According to r2SCAN, CaHf4N6 (space group C2/m) has a bulk elastic modulus of 190 GPa.